Ru5Ge (#65), +3% [001]/[100] shear strain; r2SCAN meta-GGA; mean distance to the closest neighbouring atom 2.596 angstrom; distance from germanium to the closest atom in its first coordination shell 2.634 angstrom; largest Ge–ligand distance in the first coordination shell 2.781 angstrom
CuPd5 (#123), same cell size and shape as Pd5Ag; r2SCAN meta-GGA; mean distance to the closest neighbouring atom 2.731 angstrom; average nearest-neighbor distance at the 12-coordinate Cu site 2.714 angstrom
Co4Fe2Si3Ge (#25), +2% [001] uniaxial strain, lateral dimensions fixed; DFT (PBEsol); mean distance to the closest neighbouring atom 2.360 angstrom; distance from silicon to the closest atom in its first coordination shell 2.309 angstrom; largest Si–ligand distance in the first coordination shell 2.564 angstrom
Pb2Ta (#70), +3% [010] uniaxial strain, lateral dimensions fixed; r2SCAN meta-GGA; mean distance to the closest neighbouring atom 2.996 angstrom; distance from lead to the closest atom in its first coordination shell 2.965 angstrom; largest Pb–ligand distance in the first coordination shell 3.809 angstrom
In2V3TiB2 (#156), same cell size and shape as TiV3In2C2; r2SCAN meta-GGA; mean distance to the closest neighbouring atom 2.273 angstrom; average nearest-neighbor distance at the 6-coordinate B site 2.084 angstrom
Ga3TiSn2N2 (P3m1), on the lattice of Sc3TiSn2N2; r2SCAN meta-GGA; mean distance to the closest neighbouring atom 2.394 angstrom; average nearest-neighbor distance at the 3-coordinate Ga site 2.441 angstrom
C8H6O2 (P21/c); r2SCAN+D3(BJ); mean distance to the closest neighbouring atom 1.149 angstrom; interaxial angle β in the conventional cell 114.7 degrees; average nearest-neighbor distance at the 2-coordinate O site 1.366 angstrom
ZnCuY4 (#123), same cell size and shape as Y4AgZn; r2SCAN meta-GGA; mean distance to the closest neighbouring atom 3.059 angstrom; average nearest-neighbor distance at the 8-coordinate Cu site 3.041 angstrom
Al3Cr (#139), +2% [001] uniaxial strain, lateral dimensions fixed; DFT (PBEsol) (remark: not the ground state); mean distance to the closest neighbouring atom 2.681 angstrom; distance from chromium to the closest atom in its first coordination shell 2.681 angstrom; largest Cr–ligand distance in the first coordination shell 2.788 angstrom
Sn4AgAuPd2 (#164), same cell size and shape as Pd2AuCuSn4; r2SCAN meta-GGA; mean distance to the closest neighbouring atom 2.713 angstrom; average nearest-neighbor distance at the 8-coordinate Ag site 2.791 angstrom
CdNi7 (#225), same cell size and shape as Ni7Zn; DFT (PBEsol); mean distance to the closest neighbouring atom 2.466 angstrom; average nearest-neighbor distance at the 12-coordinate Cd site 2.466 angstrom
C10H10Br4N2Pt (#12), +3% [001]/[010] shear strain; HSE06+D3; mean distance to the closest neighbouring atom 1.346 angstrom; distance from hydrogen to the closest atom in its first coordination shell 1.030 angstrom; largest H–ligand distance in the first coordination shell 1.082 angstrom